{"compound": "reaction [Ru(NH3)4(H2O)2]³⁺ + NH3 ⇌ [Ru(NH3)5(H2O)]³⁺ + H2O in aqueous solution", "method": "PBE0-D3(BJ)/SMD//B3LYP-D4 with 12 explicit outer waters", "remark": "the same calculation in ωB97M-V/SMD missed its lab check; the method's mean absolute error on like measurements is 2.2 log units", "log10 of the complex formation constant at 25 °C": 4.2}
{"compound": "[La(H2O)9]^3+ + SO4^2- = [La(SO4)(H2O)7]^+ + 2 H2O (aqueous)", "system": "ligand, in any protonation state: sulfate", "method": "r2SCAN-D4/SMD//B3LYP-D4 with 12 explicit outer waters", "remark": "the same calculation in ωB97M-V/SMD missed its lab check; the method's mean absolute error on like measurements is 1.9 log units", "log10 of the complex formation constant at 25 °C": 3.9}
{"compound": "reaction [Cr(H2O)6]³⁺ + NH3 ⇌ [Cr(NH3)(H2O)5]³⁺ + H2O in aqueous solution", "method": "PBE0-D3(BJ)/SMD//B3LYP-D4 with no outer waters", "remark": "the same calculation in ωB97M-V/SMD missed its lab check; the method's mean absolute error on like measurements is 8.8 log units", "log10 of the complex formation constant at 25 °C": 8.9}
{"compound": "aqueous 1:1 reaction of [In(H2O)6]³⁺ with the CO3²⁻ anion yielding [In(HCO3)(OH)(H2O)4]⁺ plus H2O", "system": "ligand, in any protonation state: carbonate", "method": "ωB97M-V/SMD//B3LYP-D4 with 12 explicit outer waters", "remark": "this method missed its lab check; the method's mean absolute error on like measurements is 1.8 log units", "log10 of the complex formation constant at 25 °C": 12.1, "Δ_rG° at 25 °C [kJ mol⁻¹]": -69.3}
{"compound": "formation of [Ga(C2H8N2)2(H2O)2]³⁺ from [Ga(C2H8N2)(H2O)4]³⁺ and C2H8N2 in aqueous solution with release of 2 H2O", "system": "ligand, in any protonation state: ethylenediamine", "method": "ωB97M-V/C-PCM//B3LYP-D4 with no outer waters", "remark": "the same calculation in ωB97M-V/SMD missed its lab check", "log10 of the complex formation constant at 25 °C": 20.9}
{"compound": "formation of [InCl5(H2O)]²⁻ from [InCl4(H2O)2]⁻ and Cl⁻ with loss of H2O in aqueous solution", "method": "r2SCAN-D4/SMD//B3LYP-D4 with no outer waters", "remark": "the same calculation in ωB97M-V/SMD missed its lab check; the method's mean absolute error on like measurements is 8.8 log units", "log10 of the complex formation constant at 25 °C": 2.5}
{"compound": "solution-phase equilibrium C3H3N2⁻ + [Ru(H2O)6]²⁺ ⇌ [Ru(C3H4N2)(OH)(H2O)4]⁺ + H2O (solvent: water)", "system": "ligand, in any protonation state: pyrazole", "method": "PBE0-D3(BJ)/SMD//B3LYP-D4 with no outer waters", "remark": "the same calculation in ωB97M-V/SMD missed its lab check; the method's mean absolute error on like measurements is 8.8 log units", "log10 of the complex formation constant at 25 °C": 21.2}
{"compound": "reaction [In(C3H4N2)(H2O)5]³⁺ + C3H4N2 ⇌ [In(C3H4N2)2(H2O)4]³⁺ + H2O in aqueous solution", "system": "ligand, in any protonation state: imidazole", "method": "r2SCAN-D4/SMD//B3LYP-D4 with no outer waters", "remark": "the same calculation in ωB97M-V/SMD missed its lab check; the method's mean absolute error on like measurements is 8.8 log units", "log10 of the complex formation constant at 25 °C": 4.3}
{"compound": "reaction [Co(H2O)6]³⁺ + C3H4N2 ⇌ [Co(C3H4N2)(H2O)5]³⁺ + H2O in aqueous solution", "system": "ligand, in any protonation state: pyrazole", "method": "r2SCAN-D4/SMD//B3LYP-D4 with no outer waters", "remark": "the same calculation in ωB97M-V/SMD missed its lab check; the method's mean absolute error on like measurements is 8.8 log units", "log10 of the complex formation constant at 25 °C": 7.2}
{"compound": "reaction [Ru(H2O)6]³⁺ + C6H5N3 ⇌ [Ru(C6H5N3)(H2O)5]³⁺ + H2O in aqueous solution", "system": "ligand, in any protonation state: benzotriazole", "method": "PBE0-D3(BJ)/SMD//B3LYP-D4 with 12 explicit outer waters", "remark": "the same calculation in ωB97M-V/SMD missed its lab check; the method's mean absolute error on like measurements is 2.2 log units; a structure keeps a stray imaginary mode", "log10 of the complex formation constant at 25 °C": 4.5}
{"compound": "[Ga(H2O)6]^3+ + C3H5NO2S^2- = [Ga(C3H5NO2S)(H2O)3]^+ + 3 H2O (aqueous)", "system": "ligand, in any protonation state: L-cysteinate", "method": "PBE0-D3(BJ)/SMD//B3LYP-D4 with 12 explicit outer waters", "remark": "the same calculation in ωB97M-V/SMD missed its lab check; the method's mean absolute error on like measurements is 2.2 log units", "log10 of the complex formation constant at 25 °C": 17.5}
{"compound": "reaction [In(NH3)2(H2O)4]³⁺ + NH3 ⇌ [In(NH3)3(H2O)3]³⁺ + H2O in aqueous solution", "method": "LC-ωPBE-D3(BJ)/SMD//B3LYP-D4 with no outer waters", "remark": "the same calculation in ωB97M-V/SMD missed its lab check; the method's mean absolute error on like measurements is 8.8 log units", "log10 of the complex formation constant at 25 °C": 7.8}